DFT results

## the gas-phase dissociative ionization e⁻ + ZrH2F2 → ZrHF2⁺ + H + 2 e⁻
CCSD(T)//ωB97X-D3(BJ) results
remark: not checked against measurements
thermochemical reaction threshold ΔE(0 K): 10.87 eV

## dissociative electron attachment to gas-phase TaHF yielding TaH⁻ + F
r2SCAN-D4//ωB97X-D3(BJ) results
remark: not checked against measurements; a ground state's spin is unsure
thermochemical reaction threshold ΔE(0 K): 5.75 eV

## reaction In(NCO)(g) + e⁻ → In⁻(g) + NCO(g)
PBE0-D3(BJ)//ωB97X-D3(BJ) results
remark: not checked against measurements; an atom's spin-orbit lowering may be too small
thermochemical reaction threshold ΔE(0 K): 3.75 eV

## gas-phase dissociative ionization e⁻ + ZrCpMe2 → ZrCpMe⁺ + CH3 + 2 e⁻
r2SCAN-D4//ωB97X-D3(BJ) results
remark: not checked against measurements
thermochemical reaction threshold ΔE(0 K): 8.54 eV

## gas-phase dissociative ionization e⁻ + GeMe4 → GeMe3 + CH3⁺ + 2 e⁻
B2GP-PLYP-D3(BJ)//ωB97X-D3(BJ) results
remark: not checked against measurements
thermochemical reaction threshold ΔE(0 K): 13.17 eV

## gas-phase dissociative ionization e⁻ + SnH2Ph → SnHPh⁺ + H + 2 e⁻
CCSD(T)//ωB97X-D3(BJ) results
remark: not checked against measurements
thermochemical reaction threshold ΔE(0 K): 9.83 eV

## e + AlCl₂(NH₂) → Cl + AlCl(NH₂)+ + 2e (dissociative ionization, gas phase)
r2SCAN-D4//ωB97X-D3(BJ) results
remark: not checked against measurements
thermochemical reaction threshold ΔE(0 K): 12.43 eV

## gas-phase dissociative ionization e⁻ + Si(nPr)(OMe)3 → Si(nPr)(OMe)2⁺ + OCH3 + 2 e⁻
PBE0-D3(BJ)//ωB97X-D3(BJ) results
remark: not checked against measurements
thermochemical reaction threshold ΔE(0 K): 10.75 eV

## gas-phase dissociative ionization e⁻ + SiMe2(OMe)2 → SiMe2(OMe)⁺ + OCH3 + 2 e⁻
PBE0-D3(BJ)//ωB97X-D3(BJ) results
remark: not checked against measurements
thermochemical reaction threshold ΔE(0 K): 10.91 eV

## gas-phase dissociative ionization e⁻ + Zr(NH2)(NMe2)2 → Zr(NMe2)2⁺ + NH2 + 2 e⁻
r2SCAN-D4//ωB97X-D3(BJ) results
remark: not checked against measurements
thermochemical reaction threshold ΔE(0 K): 9.74 eV

## the gas-phase dissociative electron attachment e⁻ + HfCl3(NH2) → HfCl3 + NH2⁻
B2GP-PLYP-D3(BJ)//ωB97X-D3(BJ) results
remark: not checked against measurements
thermochemical reaction threshold ΔE(0 K): 4.02 eV

## gas-phase dissociative electron attachment e⁻ + GaMe2F → GaMeF + CH3⁻
B2GP-PLYP-D3(BJ)//ωB97X-D3(BJ) results
remark: not checked against measurements
thermochemical reaction threshold ΔE(0 K): 3.21 eV

## gas-phase dissociative ionization e⁻ + AlMe2(CF3) → AlMe2 + CF3⁺ + 2 e⁻
ωB97M-V//ωB97X-D3(BJ) results
remark: not checked against measurements
thermochemical reaction threshold ΔE(0 K): 12.61 eV

## gas-phase dissociative electron attachment e⁻ + ZrCl(OMe)2 → Zr(OMe)2⁻ + Cl
CCSD(T)//ωB97X-D3(BJ) results
remark: not checked against measurements
thermochemical reaction threshold ΔE(0 K): 4.73 eV

## gas-phase CO⁺ formation via e⁻ + CoCl(CO) → CoCl + CO⁺ + 2e⁻
PBE0-D3(BJ)//ωB97X-D3(BJ) results
remark: not checked against measurements
thermochemical reaction threshold ΔE(0 K): 15.93 eV

## gas-phase dissociative ionization e⁻ + ZnMe(dmp) → ZnMe + dmp⁺ (rearranged) + 2 e⁻, dmp: 3-dimethylaminopropyl
PBE0-D3(BJ)//ωB97X-D3(BJ) results
remark: not checked against measurements
thermochemical reaction threshold ΔE(0 K): 8.22 eV

## electron-induced dipolar dissociation of gaseous TaO(OH) into TaO⁺ and OH⁻
r2SCAN-D4//ωB97X-D3(BJ) results
remark: not checked against measurements
thermochemical reaction threshold ΔE(0 K): 11.30 eV

## electron-impact dissociative attachment of NiOCl gas forming NiO and Cl⁻
B2GP-PLYP-D3(BJ)//ωB97X-D3(BJ) results
remark: not checked against measurements; spin-contaminated
thermochemical reaction threshold ΔE(0 K): 0.26 eV

## gas-phase dissociative ionization e⁻ + AlCl2(hfac) → AlCl2⁺ + hfac + 2 e⁻, hfac: hexafluoroacetylacetonato
ωB97M-V//ωB97X-D3(BJ) results
remark: not checked against measurements
thermochemical reaction threshold ΔE(0 K): 13.68 eV

## the gas-phase dissociative ionization e⁻ + SiCl2(NHtBu) → SiCl(NHtBu)⁺ + Cl + 2 e⁻
PBE0-D3(BJ)//ωB97X-D3(BJ) results
remark: not checked against measurements
thermochemical reaction threshold ΔE(0 K): 11.11 eV

## the gas-phase dissociative electron attachment e⁻ + SiMe3(nPr) → SiMe2(nPr) + CH3⁻
ωB97M-V//ωB97X-D3(BJ) results
remark: not checked against measurements
thermochemical reaction threshold ΔE(0 K): 3.99 eV

## electron-impact dissociative attachment of NH₃ gas forming NH₂ and H⁻
PBE0-D3(BJ)//ωB97X-D3(BJ) results
remark: not checked against measurements
thermochemical reaction threshold ΔE(0 K): 3.83 eV

## gas-phase dissociative electron attachment e⁻ + IrCp(CO)(CNMe) → Ir(CO)(CNMe) + Cp⁻, CNMe: methyl isocyanide
B2GP-PLYP-D3(BJ)//ωB97X-D3(BJ) results
remark: not checked against measurements
thermochemical reaction threshold ΔE(0 K): 2.26 eV

## the gas-phase dissociative electron attachment e⁻ + BMe3 → BMe2 + CH3⁻
PBE0-D3(BJ)//ωB97X-D3(BJ) results
remark: not checked against measurements
thermochemical reaction threshold ΔE(0 K): 4.37 eV

## the gas-phase ion-pair formation e⁻ + Ir(MeCp)(C2H4)2 → Ir(MeCp)(C2H4)⁻ + C2H4⁺ + e⁻
PBE0-D3(BJ)//ωB97X-D3(BJ) results
remark: not checked against measurements
thermochemical reaction threshold ΔE(0 K): 11.61 eV

## dissociative electron attachment to gas-phase PbF₂ yielding PbF⁻ + F
r2SCAN-D4//ωB97X-D3(BJ) results
remark: not checked against measurements
thermochemical reaction threshold ΔE(0 K): 3.42 eV

## gas-phase dissociative ionization e⁻ + Hf(NMe2)3(NEtMe) → Hf(NMe2)2(NEtMe)⁺ + NMe2 + 2 e⁻
ωB97M-V//ωB97X-D3(BJ) results
remark: not checked against measurements
thermochemical reaction threshold ΔE(0 K): 9.38 eV

## electron-impact dissociative attachment of SiHClBrI gas forming SiHClBr and I⁻
ωB97M-V//ωB97X-D3(BJ) results
remark: not checked against measurements
thermochemical reaction threshold ΔE(0 K): 0.15 eV

## gas-phase dissociative ionization e⁻ + AsH2(OtBu) → AsH2⁺ + OtBu + 2 e⁻
PBE0-D3(BJ)//ωB97X-D3(BJ) results
remark: not checked against measurements
thermochemical reaction threshold ΔE(0 K): 12.16 eV

## gas-phase dissociative electron attachment e⁻ + SnMe2I → SnMeI + CH3⁻
ωB97M-V//ωB97X-D3(BJ) results
remark: not checked against measurements
thermochemical reaction threshold ΔE(0 K): 1.36 eV

## polar dissociation of an isolated SiFI₂ molecule to SiFI⁺ and I⁻ by electron impact
CCSD(T)//ωB97X-D3(BJ) results
remark: not checked against measurements
thermochemical reaction threshold ΔE(0 K): 7.80 eV

## gas-phase dissociative electron attachment e⁻ + SiMe2(iBu) → SiMe2 + iBu⁻
CCSD(T)//ωB97X-D3(BJ) results
remark: not checked against measurements
thermochemical reaction threshold ΔE(0 K): 2.45 eV